First-principles data

At the DFT-r2SCAN level, Cr2Fe [P-3m1] (at 2.5 GPa) (remark: doubtful; without LO-TO splitting) shows an ω_max(Γ) of 294 cm⁻¹.
At the rev-vdW-DF2 level, ZrAl2Si [Cmcm] shows a D(E) averaged from about 0.2 eV below to about 0.2 eV above E_F of 0.284 states/eV per atom.